Calculated properties

Compound & Theory & Remark & SD of the filled KS defect eigenvalue over sites, q = -1, OH plus trapped electron pair [eV] \\
\hline
H interstitial in amorphous In-Mg-O (In:Mg = 5:1) & HSE06 (relaxed in HSE06) & a learned potential made the glass; not checked against measurements; leaves out levels buried in the valence band; some of its traps are shallow in r2SCAN, and may ionise in a larger cell & 0.33 \\
hydrogen interstitial (H_i) in a-In-W-Zn-O with In:W:Zn = 3:1:2 & r²SCAN & a learned potential made the glass; not checked against measurements; leaves out levels buried in the valence band & 0.30 \\